DFT results

TiPt4S4Se6 (P3m1), neutral Pt-on-Se antisite (site 3 of 6), 45-atom cell, from the pure elements by r2SCAN+D3(BJ) => ΔEf 0.99 eV